Computed values

Electrons in VNbCaO₆ (P-31c, #163) was studied in HSE06+SOC (remark: The electrons are so heavy that they may hop rather than move in bands, which the calculation assumes), where its Seebeck coefficient (1e+18 cm⁻³ doping, 300 K) equals -784 uV/K, its Seebeck coefficient (1e+19 cm⁻³ doping, 300 K) equals -585 uV/K, its Seebeck coefficient (1e+20 cm⁻³ doping, 300 K) equals -388 uV/K and its Seebeck coefficient (1e+21 cm⁻³ doping, 300 K) equals -201 uV/K.